Simulation summary

| Crystal | System | Theory | Remark | Initial-state O 1s binding energy relative to the average for oxygen in the defect-free film [eV] | O 1s binding energy shift without final-state effects, relative to the same atom in the absence of the defect [eV] |
|---|---|---|---|---|---|
| amorphous InGaZnO4 | O atom (bonded to 1 In, 1 Ga and 1 Zn; 2.98 Å from the defect) at an O vacancy holding one H (charge -1; as H on metal; the missing O was bonded to 1 In, 2 Ga and 1 Zn; nearest metals Ga at 2.0 Å, Zn at 2.0 Å, Ga at 2.2 Å, In at 2.4 Å and Zn at 3.3 Å) | DFT (r2SCAN) | not checked against measurements; a learned potential made the glass; it may ionize in a larger cell; metals trap two of the electrons, and in HSE06 such forms are almost never as stable as charge +1; without the cell's charged background, about 0.2 eV higher per unit of positive charge; with the core hole its sign may differ | -0.32 | -0.19 |